First-principles data

Crystal  Symmetry  System  Method  Result
hexagonal MoVS2Se2  P-6m2  neutral antisite S on the Mo sublattice (S_Mo), 24-site supercell  rev-vdW-DF2  electronic density of states near the Fermi level (within about 0.4 eV) 0.447 states/eV per atom; spin polarization near the Fermi level -4.08 %; total magnetic moment per cell 3.251 μB; maximum atom-resolved spin moment 0.767 μB
monoclinic HfZrTi4N6  Pm  -  DFT (PBEsol)  V/N 10.1 Å^3/atom